Simulation summary

We ran RPBE at r2SCAN's lattice on a Si–vacancy defect pair (Si_Al–V_N) in wurtzite AlN (charge -1, Cs symmetry, local vibrational mode: the 2nd highest of 2, in a phonon gap) (remark: its lab check passed, but had no case like this) and found that its vibrational frequency in the harmonic approximation is 592 cm-1. When the band of the N-H stretch of hydrogen-bonded NH bonded to Ga and Hf (one mode per cell) at the reacting site after the step N-H* + HfCl4 → N-HfCl3* + HCl on GaN(10-10) fully covered with Ga–NH2 and N–H groups (one adsorbate per top-layer Ga or N) (computational cell 1.0 nm² in area) is calculated with GGA-PBEsol (remark: the product may have lower forms), the vibrational frequency in the harmonic approximation is 3078 cm-1. We ran GGA-PBEsol on the band of the O-H stretch of hydrogen-bonded OH bonded to Si (one mode per cell) at the reacting site after the step O-H* + MoOCl4 → O-MoOCl3* + HCl on α-cristobalite SiO2(101) with 4.9 single silanols per nm² (1.6 nm² cell) (remark: such values missed their lab check in r2SCAN+rVV10; the product may have lower forms) and found that its vibrational frequency in the harmonic approximation is 3431 cm-1. We ran r2SCAN+rVV10 on the band of the bend of NH bonded to two Si (mixed with the rock of CH3 bonded to N; antisymmetric Si-N stretch of NH bonded to two Si; one mode per cell) at the reacting site after the step N-H* + Hf(NMe2)4 → N-Hf(NMe2)3* + HNMe2 on amorphous Si3N4 surface terminated with 4.3 NH2 and 4.3 NH groups per nm² (computational cell 1.2 nm² in area) (remark: such values missed their lab check in r2SCAN+rVV10; one small patch, and a learned potential made the glass; the product may have lower forms) and found that its vibrational frequency in the harmonic approximation is 1097 cm-1. When Mg on Al's site next to N on O's site in alpha-Al2O3 [R-3c] (charge +3, C1 symmetry, local vibrational mode: the 2nd highest of 2, an asymmetric O-N-O stretch) is calculated with r²SCAN (remark: its lab check passed, but had no case like this), the vibrational frequency in the harmonic approximation is 961 cm-1 and the harmonic wavenumber after ¹⁴N → ¹⁵N isotopic substitution at the defect N atom is 945 cm-1. We ran RPBE at r2SCAN's lattice on a Be–vacancy defect pair (Be_Ga–V_As) in zinc-blende AsGa (charge 0, Cs symmetry, local vibrational mode: the 3rd highest of 3) and found that its harmonic vibrational frequency (64-site supercell, single k-point) is 294 cm-1. When the band of the symmetric Ru-N stretch of NH bonded to three Ru (one mode per cell) at the reacting site after the step NH2* → NH* + H* (earlier: NH2 is adsorbed alone) on pristine Ru(0001) slab (computational cell 1.0 nm² in area) is calculated with r2SCAN+rVV10 (remark: such values missed their lab check in r2SCAN+rVV10; the product may have lower forms), the vibrational frequency in the harmonic approximation is 575 cm-1 and the harmonic wavenumber after deuteration (H → D) is 557 cm-1. When the band of the rock of CH3 bonded to C (mixed with the twist of CH2 bonded to C and Zn; the 3rd highest in wavenumber of 4 such; 3 modes per cell) at the reacting site after the step ZnEt2 → ZnEt* + Et* on pristine Rh(111) slab (computational cell 1.0 nm² in area) is calculated with GGA-PBEsol (remark: such values missed their lab check in r2SCAN+rVV10; the product may have lower forms), the intensity-weighted centroid of the harmonic frequencies is 888 cm-1. We ran r2SCAN+rVV10 on the band of the O-H stretch of OH bonded to Ga (one mode per cell) at the reacting site before the step O-H* + TiCl4 → O-TiCl3* + HCl on amorphous InGaZnO4 slab bearing 6.9 OH per square nanometer of surface (computational cell 1.2 nm² in area) (remark: such values missed their lab check in r2SCAN+rVV10; one small patch, and a learned potential made the glass) and found that its vibrational frequency in the harmonic approximation is 3814 cm-1, its fundamental frequency in the Morse oscillator model is 3628 cm-1 and its harmonic wavenumber after deuteration (H → D) is 2776 cm-1. We ran rev-vdW-DF2 on the band of the bend of SiH bonded to three Si (6 modes per cell) beside the reacting site before the step SiHCl3(g) → SiCl3* + H* (at two bonded surface atoms (bare Si and bare Si)) on Si(110) surface with all other sites capped by H (computational cell 1.3 nm² in area) and found that its intensity-weighted centroid of the harmonic frequencies is 601 cm-1. We ran PBEsol at r2SCAN's lattice on a N–N defect pair (N_O–N_O) in HfO2 [Pca21, no. 29] (charge +3, at a 3-fold site of O and a 4-fold site of O, C1 symmetry, local vibrational mode: the only one, mainly a stretch of N-N) (remark: its lab check passed, but had no case like this) and found that its vibrational frequency in the harmonic approximation is 1874 cm-1. When a vacancy–H defect pair (V_O–H_i) in rutile GeO2 (charge +1, C2v symmetry, local vibrational mode: the 3rd highest of 3) is calculated with r²SCAN (remark: the H fills the vacancy), the vibrational frequency in the harmonic approximation is 948 cm-1.